First-principles data

Sr2Os4GeP3 (space group Amm2)
functional: LDA
density of states within about 0.2 eV of the Fermi energy: 0.395 states/eV per atom

Nb6FeRh (space group Pm-3)
functional: PBEsol
density of states within about 0.2 eV of the Fermi energy: 0.757 states/eV per atom
Hill shear modulus: 87.55 GPa
Hill Young's modulus EH: 231.5 GPa
elastic constant C11: 409.1 GPa
elastic constant C12: 120.7 GPa
elastic constant C44: 61.92 GPa

3R-NbS2
functional: r2SCAN+D3(BJ)
density of states within about 0.2 eV of the Fermi energy: 0.924 states/eV per atom
mean Fermi velocity ⟨vF⟩: 2.185 10⁵ m/s
Hill shear modulus: 28.89 GPa
Hill Young's modulus EH: 73.36 GPa
elastic constant C11: 186.3 GPa
elastic constant C12: 70.53 GPa

Nb3Al (space group P4/mmm)
functional: PBEsol
density of states within about 0.2 eV of the Fermi energy: 0.673 states/eV per atom

HfCoNiSi3 (space group R3m), +1.5% biaxial strain in the (0001) plane, other dimensions held
functional: r2SCAN
density of states within about 0.2 eV of the Fermi energy: 0.323 states/eV per atom
energy relative to the unstrained structure: 7.426 meV atom⁻¹
mean in-plane stress (negative in compression): 5.454 GPa

BeAg2SnSe4 (space group I-42m), +2% biaxial strain in the (001) plane, other dimensions held
functional: SCAN+rVV10
density of states within about 0.2 eV of the Fermi energy: 0.073 states/eV per atom

Au (space group Fm-3m), +1.5% biaxial strain in the (111) plane, other dimensions held
functional: rSCAN
density of states within about 0.2 eV of the Fermi energy: 0.276 states/eV per atom
mean Fermi velocity ⟨vF⟩: 14.20 10⁵ m/s
mean in-plane stress (negative in compression): 4.116 GPa

Ru2RhNi2Ga5 (space group R-3m), on the lattice of Ru2RhNi2Al5
functional: r2SCAN-L
density of states within about 0.2 eV of the Fermi energy: 0.405 states/eV per atom